amorphous Ga-Zn-O with Ga:Zn = 1:5, O atom (bonded to 4 Zn; 3.30 Å from the defect) at an O vacancy (charge 0; the missing O was bonded to 4 Zn; nearest metals Zn at 1.5 Å, Zn at 1.5 Å, Zn at 1.9 Å, Zn at 2.4 Å and Zn at 3.4 Å) | r²SCAN (remark: not checked against measurements; a learned potential made the glass; with the core hole its sign may differ) | initial-state O 1s core-level binding energy shift relative to the O average in the defect-free film 0.00 eV | defect-induced initial-state shift in the O 1s binding energy of the same atom -0.29 eV
ZrCp(NMe2)3 adsorbed on bare CoSi2(111), ending in a Si-Co-Si trilayer, molecular adsorption, coverage 0.91 nm⁻² | r2SCAN+rVV10 (remark: partly dissociated, with a bond stretched by over 18%) | work function change upon adsorption -1.09 eV
reaction Rh(CH2CHCHCH2)(Cp)* → Rh(CH2CHCCH2)(Cp)* + H* on Rh(111) precovered with 12.7 H per nm², cell cross-section 1.57 nm^2 | rev-vdW-DF2 (remark: this method missed its lab check on clean surfaces' barriers; the barrier may be too high, as the path starts above the reactants' lowest state) | E_TS − E(gas-phase reactant) -0.32 eV
COH(ads) → CO(ads) + H(ads) on HfSi(210) (Si termination, b < c < a setting) | harmonic transition-state theory on optB88-vdW//rev-vdW-DF2 (remark: the same calculation in rev-vdW-DF2 missed its lab check on barriers) | decadic logarithm of the forward rate coefficient in s⁻¹ at 200 °C 8.1 | decadic logarithm of the forward rate coefficient in s⁻¹ at 300 °C 9.0 | decadic logarithm of the forward rate coefficient in s⁻¹ at 400 °C 9.7 | log10(k_rev/s⁻¹) at 300 °C, per site at unit coverages 0.9
the first transition state in the aqueous cleavage of the Ge-Si bond of Ge(SiH3)(OH)2-SiH3 (a cluster model of SiGe) by OH⁻, 6 further explicit waters, etchant at 1 mol/L, associative path; at this point: Ge-O forms and 2 H transfers | B3LYP-D4/C-PCM | Ge–Si distance to the leaving group 2.391 Å | magnitude of the imaginary wavenumber 800 cm-1 | Ge···O distance for the bond being formed 2.779 Å | bond angle between the attacking and departing groups 74 degrees
the reaction Mo((CH3)3CN)2(N(CH3)2)2* → Mo((CH3)3CN)2(CH3NCH2)(N(CH3)2)* + H* on Mo(321) precovered with 7.8 O per nm², 1.67 nm² cell | RPBE//rev-vdW-DF2 (remark: the layer rearranges into a higher form than its reference, and a lower one may exist) | E_TS − E(gas-phase reactant) 2.51 eV
wurtzite GaN (space group P63mc, No. 186), B_Ga-F_i pair, charge 0, spin 1/2, about Cs symmetry, nucleus: N with 3 Ga at 1.90 to 1.92 Å and 1 F at 2.00 Å, with the most spin | r2SCAN on HSE06 geometries | ¹⁴N nuclear quadrupole coupling constant 3.84 MHz | integrated spin magnetization in the atom's Voronoi volume 0.819 electrons
cluster of 6 Zn atoms on Ru(0001) precovered with 0.25 ML of O at hcp sites in a (2×2) pattern, most stable horizontal arrangement | r2SCAN+rVV10 (remark: the slab's magnetism may be an artefact) | shortest Zn-Zn bond length in the cluster 2.53 Å | closest contact with a surface Ru atom 2.50 Å | sum of the Bader charges of the cluster atoms 1.41 e | m_s of the cluster (Hirshfeld, net) 0.0 Bohr magnetons | cluster adhesion energy referenced to the unrelaxed gas-phase cluster in its supported shape (positive means bound) 9.55 eV
(101) surface of α-cristobalite SiO2 with a single-silanol density of 4.9 nm⁻², Si atom (in C6H18ClGaSbSi2; bonded to 3 C and Sb; one of 2 alike) of the adsorbed product of the step O-GaCl2* + Sb(SiMe3)3 → O-GaCl(Sb(SiMe3)2)* + SiMe3Cl (earlier: GaCl3 monomer binds at O-H and loses Cl as HCl), adsorbed at a surface density of 0.61 × 10¹⁴ per cm² | HSE06 ΔSCF on r2SCAN+rVV10 geometries (remark: not checked against measurements; the product may have lower forms; less sure, as electrons probably drifted into a level that the hole pulls down) | core-level Si 2p3/2 binding-energy shift (relative to Si bonded to 3 C and Sb in gaseous Sb(SiMe3)3) 0.13 eV
an O vacancy near the interface of amorphous Al2O3 on amorphous SiO2, 6.1 Å into the amorphous SiO2 from interface 1, total charge 0, reaction: among the atoms of Si-Si + HF, a step that breaks F-H and forms Si-H and Si-F | HISS (remark: one path at one site in one model; a more direct path may be much lower; may include a change elsewhere in the stack; the reactants have a lower arrangement; not checked against measurements) | activation barrier in the forward direction 0.05 eV
InGaZnO4 (space group P2/m, No. 10), N_i, Ga and Zn ordered in rows, charge 0, spin 1/2, about Cs symmetry, nucleus: Ga with 1 N at 1.91 Å and 4 O at 1.93 to 1.94 Å, 1.91 Å from the atom with the most spin | DD-PBE0 on HSE06 geometries | ⁶⁹Ga quadrupolar coupling constant C_Q -35.0 MHz | integrated spin magnetization in the atom's Voronoi volume 0.001 electrons
diamond(111), with one H on each top C atom, etch step (*C)3CH + OH(g) → (*C)3C• + H2O(g) (OH• taking H), 0.88 nm² cell | RPBE//r2SCAN+rVV10 (remark: not checked against measurements) | overall reaction energy, separated reactants to separated products -1.00 eV | energy of reaction from the isolated reactants to the adsorbed products, without desorption -1.06 eV | energy of the desorbed gaseous product relative to its adsorbed state 0.06 eV
Ir (space group Fm-3m, No. 225), (111) cleavage with Ca replacing Ir atoms at the fracture plane, 3.91 Ca atoms/nm² (1 per 4 primitive surface cells), charge-neutral supercell, cleaved between atomic layers 2.22 Å apart | PBEsol on rescaled r2SCAN geometries (remark: not checked against measurements) | change in unrelaxed cleavage energy per Ca atom with respect to the pristine crystal -0.61 eV | maximum traction under rigid separation (estimated at the r2SCAN peak-traction opening) 38.9 GPa | peak traction change Δσ_max/σ_max,0 relative to the pure crystal (estimated at the r²SCAN peak opening) -13.0 %
isolated V adatom on the bare MgO(100) surface | HSE06+D3(BJ)//r2SCAN+rVV10 (remark: the same calculation in r2SCAN+rVV10 missed its lab check on metal adatoms; functionals disagree on its spin) | adsorption energy referenced to the isolated gas-phase atom (negative if bound) -1.318 eV
monoclinic HfO2 (space group P21/c), vacancy of O next to interstitial H, on the O site with 3 Hf neighbours at a mean 2.08 Å, net spin 0 μB at charge +1 and 1 μB at charge 0 | HSE (remark: one charge is never the lowest (negative U); the host also self-traps holes; such energies were too low in their lab check) | photon energy of vertical emission on hole capture at charge 0, if radiative 4.33 eV
amorphous mixed oxide of indium, gallium and zinc in the atomic proportions 5:1:6, O atom (neighbours Zn at 2.01 Å (which has 4 O), In at 2.09 Å (4 O), In at 2.24 Å (5 O), In at 2.28 Å (6 O); 2.61 Å from the defect) at an O vacancy (charge 0; the missing O was bonded to 3 In and 1 Zn; nearest metals Zn at 1.6 Å, In at 2.1 Å, In at 2.3 Å, In at 2.8 Å and In at 2.9 Å), smeared by 1 eV, energy axis anchored to the peak position measured for ZnO | r2SCAN with a full core hole (remark: such values missed their lab check; a learned potential made the glass) | photon energy at which the O K-edge absorption cross section first reaches 0.25 Mb 531.39 eV | O K-edge XAS intensity-weighted average energy (IWAE, 528–548 eV) 538.28 eV | O K-edge XAS peak position (1st of 4 peaks) 533.6 eV | E_peak (O K-edge XAS, 2nd of 4 peaks) 536.1 eV | energy position of peak 3 of 4 in the O K-edge absorption spectrum 541.2 eV | location of the 4th of 4 maxima in the O K-edge absorption cross-section 543.5 eV
(Bi, F) co-doped anatase TiO2 (1 Bi_Ti + 1 F_O in 16 f.u.), minimum-energy configuration among those examined, symmetry P1, at zero applied stress | r2SCAN+rVV10 (remark: not checked against measurements; functionals give different space groups) | effective coordination number of Bi 5.8 | maximum Bi displacement from the ideal position 0.04 Å | maximum O displacement from the ideal position 0.52 Å | maximum F displacement from the ideal position 0.75 Å
aqueous cleavage of the Si-O bond of Si(OH)3-OAl(OH)3⁻ (a cluster model of a silicate of Al) by F⁻, 1 M etchant, 3 more waters treated explicitly, associative channel | ωB97M-V/SMD//B3LYP-D4 (remark: this method missed its lab check; continuum solvation is poor at so high a charge; the metal has fewer neighbors than in many solids, so may react far more easily than its film; the metal may hold too few waters; forms with a further bridge, which can be much lower, were left out) | electronic part (gas phase) of the Gibbs activation barrier at 25 °C 243.3 kJ/mol | continuum solvation contribution to ΔG‡ at 25 °C -237.3 kJ/mol | contribution of the zero-point energy change to the free energy of activation at 25 °C 14.2 kJ/mol | thermal enthalpy term in the activation free energy at 25 °C -10.4 kJ/mol | entropy term (-TΔS) of the free energy barrier at 25 °C 80.1 kJ/mol
a free-standing (001) film of 6 cation layers cut from antipolar orthorhombic (Pbca) ZrO2, indexed on a 10.1 × 5.3 × 5.1 Å cell, bare, doped with 1 Sr for Zr and 1 O vacancy per 53 Å² cell, dopants in the middle layers | r2SCAN+rVV10 (remark: not checked against measurements; the doped film is only metastable) | average bond-vector change from doping in the 1-from-surface cation layer, both-face mean 0.26 Å | average bond-vector change from doping in the 2-from-surface cation layer, both-face mean 0.19 Å | average bond-vector change from doping in the 3-from-surface cation layer, both-face mean 0.26 Å
bare monoclinic ZrO2(-111), C atom (bonded to 2 H, N and C; one of 4 alike) of intact adsorbed SiH2(NEt2)2, coverage 0.75 per nm² | r2SCAN on r2SCAN+rVV10 geometries | atoms-in-molecules (AIM) charge on C in the ground state 0.39 e | q_Bader(C) with the core hole (hole charge included) -0.74 e | screening electrons gained by the adsorbate with the core hole (Bader count, which overstates charge transfer) 0.13 | range of initial-state C 1s core-level shifts among like atoms (max − min) 0.47 eV
adsorbed NH2 on clean TiC(100), molecular adsorption, coverage 0.82 nm⁻² | r2SCAN+rVV10 (remark: this method missed its lab check) | E_ad (negative values indicate attraction to the surface) -2.28 eV
gaseous HgI2 in the saturated vapor over solid HgI2, structure: layered, space group: I41/amd, formula units per primitive cell: 8 | r2SCAN+rVV10//rev-vdW-DF2 (remark: the same calculation in rev-vdW-DF2 missed its lab check on differences between like compounds; melting and decomposition are ignored) | equilibrium mole fraction at the temperature corresponding to a vapor pressure of 1 mmHg 1
amorphous mixed oxide of indium, gallium and zinc in the atomic proportions 2:1:2, O atom (bonded to 2 In and 1 Ga; 3.59 Å from the defect) at interstitial H (charge -1; as a hydroxyl; nearest metals Ga at 2.3 Å, Ga at 2.5 Å, Ga at 2.6 Å, Zn at 2.6 Å and In at 2.6 Å) | HSE06 on r2SCAN geometries (remark: such values missed their lab check; a learned potential made the glass; metals trap two of the electrons, and in HSE06 such forms are almost never as stable as charge +1; includes a lasting rearrangement of the glass) | ¹⁷O C_Q 6.21 MHz
β-Si3N4(0001) with 6.0 OH and 6.0 NH per nm², etch step (*N)2(*NH)Si(OH) + HF(g) + H2O(g) → (*N)(*NH)SiF(OH) + *NH + H2O(g) (HF breaking the Si-N back bond (to *N), with H2O as the proton's relay), 1.50 nm² cell | rev-vdW-DF2//r2SCAN+rVV10 (remark: r2SCAN+rVV10 missed its lab check on barriers; a higher saddle may lie on the way; the saddle covers only a later part of the step; the surface is metastable, as it has a lower form) | energy barrier from the adsorbed reactants to the transition state 1.25 eV | ΔE‡ measured from the separated reactants 0.07 eV | overall activation energy (maximum energy rise from any state to any later state, desorption included) 1.25 eV